Task: estimate the ωB97X-D3(BJ) result for the pre-reaction complex for the gas-phase abstraction reaction Nb(CH3O)5 + NH2 → Nb(CH3O)4(HCHO) + NH3 (spin multiplicity 2).
Answer: net spin population on the first reactant fragment 0.23

Q: What does ωB97X-V give for the gas-phase ligand-exchange TS for NiCl2 + SiH2Cl2 → NiHCl + SiHCl3 (step 1 of 2 on the triplet surface)?
A: The net spin population on the first reactant fragment is 1.84.

Q: What does ωB97X-D3(BJ) give for the reactant complex of the gas-phase silylation Cu(dmap)2 + SiH2Cl2 → Cu(SiHCl2)(dmap) + Hdmap (doublet; Hdmap: 1-dimethylamino-2-propanol, dmap: 1-dimethylamino-2-propoxide)?
A: The net spin population on the first reactant fragment is 0.99.